Formula & Case & Functional & Remark & Slab LUMO energy vs. vacuum after reaction, with any gas-phase product removed [eV] \\
\hline
(111)-oriented silicon in which every top surface atom carries one H atom & etch step (*Si)SiH2(OH) + H2O(g) → *SiH + SiH2(OH)2(g) (H2O breaking the last Si-Si back bond), lateral cell size: 1.15 nm² & HSE06-D3(BJ)//r2SCAN+rVV10 & its k-points omit Γ, so the gap may be too wide & -3.42 \\